Simulation summary

Crystal; Symmetry; System; Method; Work function [eV]
AsCoLi; P4/nmm; (100) facet, 5.6 Å film; DFT-PBE; 4.09
HfSnTe4; -; two-dimensional structure; DFT (LDA); 5.35
ordered In0.5Ga0.5Bi; R-3m; (11-20) facet, 8.5 Å film; DFT-r2SCAN; 4.30
FeNi2; P2/m; (001) surface, 6.0 Å film; DFT-r2SCAN; 5.07
Ni2S2Tl; I4/mmm; (101) facet, 7.1 Å film; DFT-PBEsol; 4.85
IrNi3; R-3m; (11-20) surface, 5.2 Å film; DFT-PBE; 4.77
CrB-type SiZr; -; (010) facet, 4.9 Å film; DFT-PBE; 3.20
β-Ag2Te; P21/c; (001) surface, 3.9 Å film; DFT-PBE; 4.06
C2InV; P63mc; (10-10) facet, 14.8 Å film; DFT-PBEsol; 4.90
NbO4Ti; I-4m2; (100) facet, 7.8 Å film; DFT-PBE; 3.77
ordered Ta0.5Nb0.5; Cmmm; (010) facet, 18.6 Å film; DFT-r2SCAN; 4.70
NbS4W; -; two-dimensional structure; DFT-PBE; 5.93